1. Ni2Si (space group Pnma), Co2Si-type structure, axes b < a < c, in shear on (010) along [100], other stresses relaxed: r2SCAN strain energy (at 13.1% shear strain) 38.2 meV/atom, strain energy (at 14% shear strain) 42.1 meV/atom, strain energy (at 15.8% shear strain) 49.6 meV/atom, strain energy (at 17.5% shear strain) 57.0 meV/atom
2. amorphous In-Ga-Zn oxide (In:Ga:Zn = 1:4:1), Zn atom (bonded to 4 O; 3.19 Å from the defect) at an O vacancy (charge 0; the missing O was bonded to 1 In, 1 Ga and 1 Zn; nearest metals In at 2.3 Å, Zn at 2.3 Å, Ga at 2.6 Å, Ga at 2.6 Å and Zn at 3.2 Å): HSE06 on r2SCAN geometries (remark: such values missed their lab check; a learned potential made the glass; it may ionize in a larger cell; includes a lasting rearrangement of the glass) quadrupole coupling C_Q of ⁶⁷Zn -18.7 MHz
3. reaction Ir(cod)(Cp)* → Ir(cyclo[CCHCHCHCH])(cod)* + H* on Ir(211) precovered with 7.7 O per nm², 1.82 nm² cell, cod: 1,5-cyclooctadiene: RPBE//rev-vdW-DF2 (remark: the barrier may be too low, as DFT didn't follow the whole path) activation barrier from the adsorbed reactant 0.89 eV
4. gallium zinc oxide (amorphous, 1 Ga per 1 Zn), O atom (bonded to 4 Zn; 3.97 Å from the defect) at interstitial H (charge -1; as H on metal; nearest metals Zn at 1.7 Å, Zn at 1.8 Å, Ga at 3.0 Å, Ga at 3.1 Å and Ga at 3.1 Å): r2SCAN (remark: such values missed their lab check; a learned potential made the glass; usually not the lowest form at this charge) quadrupole coupling C_Q of ¹⁷O -2.37 MHz, field-gradient asymmetry η 0.70